Q: What does r2SCAN meta-GGA give for phosphorus on the selenium site in MgHgSeTe (space group R3m) (sublattice concentration 1/7)?
A: The substitution energy is 2.0 eV.

Task: estimate the DFT (PBEsol) result for TaSi<sub>4</sub>C<sub>5</sub> (space group Imm2).
Answer: lattice constant a 3.108 Å, lattice constant b 15.96 Å and lattice constant c 4.439 Å

Task: estimate the DFT (PBE) result for HfZr<sub>2</sub>N<sub>3</sub> (space group Immm).
Answer: density 9.309 g/cm³, mean distance to the nearest neighbour 2.268 Å, lattice constant a 3.235 Å, lattice constant b 4.572 Å, lattice constant c 9.721 Å and mean distance from Hf to its 6 nearest neighbours 2.262 Å

Q: What does PBE+D3(BJ) give for a neutral missing selenium atom (site 2 of 2) in NbSe<sub>2</sub> (space group P6<sub>3</sub>/mmc) (periodic cell with 36 atoms)?
A: The mean outward shift of the defect site's first shell of neighbours is 0.250 Å and the largest shift of a host atom is 0.522 Å.

Task: estimate the r2SCAN meta-GGA result for a neutral missing vanadium atom in HfVN<sub>2</sub> (space group P-6m2) (periodic cell with 32 atoms).
Answer: mean outward shift of the defect site's first shell of neighbours 0.203 Å and largest shift of a host atom 0.306 Å

In the lab, Ga2O3 (C2/m) shows a formation enthalpy of -2.25 eV/atom.
Q: What does revPBE give for beta-Ga2O3 (space group C2/m) (remark: doubtful: it includes the strain energy of another functional's geometry)?
A: The energy of formation is -1.6 eV/atom.

Task: estimate the EAM (force field) result for L12 Pd<sub>3</sub>Pt.
Answer: energy of mixing from Pt and Pd in the Fm-3m structure 21.34 meV/atom

Q: What does BLYP give for a neutral missing scandium atom (site 2 of 2) in YSc<sub>4</sub>N<sub>5</sub> (space group C2/m) (periodic cell with 30 atoms) (remark: doubtful: the moment doesn't fit the electron count, so bands are partly filled on this k-mesh)?
A: The net spin moment of the cell is 1.518 μB and the largest spin moment on one atom is 0.320 μB.